Calculated properties

Within r2SCAN+rVV10, ScSb3Se6 (P21/c) is found to have a density of 5.33 g/cm³, an energy above competing phases of 25 meV/atom and a cohesive energy of 3.57 eV/atom.
Within DFT-HSE06, CaFe2O4-type BaGd2O4 is found to have a calculated least direct gap of 4.68 eV.
Within DFT-r2SCAN, Mg6AlO8 (Fm-3m, #225) (remark: the magnetic order is undecided) is found to have a net moment of 0.1 μB/atom.
KNbTeO6 (P41) was studied in DFT-r2SCAN, where its volume equals 15 Å³/atom.
A (021) slab of Hf3WC4 (Cmmm, #65) was studied in DFT-r2SCAN, where its surface energy equals 1.6 J/m2.
Within DFT-r2SCAN, Pd2VO6 (P42/mnm, #136) is found to have a density of 6.42 g/cm³, an energy above competing phases of 48 meV/atom and a cohesive energy of 4.53 eV/atom.
Within r2SCAN+rVV10, LaMgPd (P-62m) is found to have a net moment of 0.0 μB/atom.
UZr7B16 (P6/mmm, #191) was studied in DFT-r2SCAN, where its volume equals 11 Å³/atom.
Within DFT-r2SCAN, a (107) slab of Ti2Au (I4/mmm, #139) is found to have a surface energy of 1.9 J/m2.
ZrAuIn (F-43m, #216) was studied in DFT-r2SCAN, where its shear modulus equals 56 GPa and its Young's modulus equals 145 GPa.
Within DFT-HSE06, orthorhombic La2TiO5 is found to have a calculated band gap of 5.2 eV.
Within DFT-r2SCAN, Zn4In2O7 (P63/mmc, #194) is found to have an energy of formation of -1.6 eV/atom.